First-principles data

The point defect H_{i} in CuNbO3 (C2/m, monoclinic) was studied in DD-RSH-CAM, where its E(0/+) - E_VBM equals 2.09 eV and its E_CBM - E(0/+) equals 1.03 eV. Within hybrid DFT (HSE06), the point defect V_{O} in BaSi4O9 (P-6c2, hexagonal) (Wyckoff position 12l (0.11, 0.44, 0.11)) (remark: further charges may be stable) is found to have an E(+/2+) - E_VBM of 2.08 eV, an E_CBM - E(+/2+) of 4.11 eV, an E(0/+) - E_VBM of 3.00 eV and an E_CBM - E(0/+) of 3.19 eV. The point defect O_{N} in SiN2 (Pa-3, cubic) was studied in DD-RSH-CAM, where its E(0/+) - E_VBM equals 2.09 eV, its E_CBM - E(0/+) equals 5.21 eV, its E(−/0) - E_VBM equals 2.78 eV and its E_CBM - E(−/0) equals 4.52 eV. Within DD-RSH-CAM, the point defect V_{Te} in Cu2HfTe2Se (C2/m, monoclinic) (Wyckoff position 4i (0.42, 0, 0.63)) is found to have an E(0/2+) - E_VBM of 0.12 eV and an E_CBM - E(0/2+) of 0.87 eV. Within DD-RSH-CAM, the point defect Cu_{Sr} in tausonite (strontium titanium oxide) (remark: The perfect crystal gains by a distortion that a defect or a carrier set off in another calculation, so it is probably unstable at 0 K, and these numbers are for the undistorted form) is found to have an E(0/+) - E_VBM of 0.60 eV, an E_CBM - E(0/+) of 3.66 eV, an E(−/0) - E_VBM of 3.62 eV and an E_CBM - E(−/0) of 0.64 eV. The point defect Al_{Mg} in CaAl2Si2-type BaMg2As2 was studied in r²SCAN+rVV10 with HSE06 band edges, where its E(0/+) - E_VBM equals 1.64 eV and its E_CBM - E(0/+) equals 0.03 eV. Within r²SCAN+rVV10 with HSE06 band edges, the point defect V_{S} in 1T-platinum(IV) sulfide is found to have an E(−/0) - E_VBM of 0.82 eV and an E_CBM - E(−/0) of 0.40 eV. The point defect V_{As} in WZ aluminium arsenide was studied in hybrid DFT (HSE06) (remark: further charges may be stable), where its E(+/3+) - E_VBM equals 0.25 eV, its E_CBM - E(+/3+) equals 2.14 eV, its E(−/+) - E_VBM equals 1.28 eV, its E_CBM - E(−/+) equals 1.12 eV, its E(3−/−) - E_VBM equals 2.02 eV and its E_CBM - E(3−/−) equals 0.37 eV.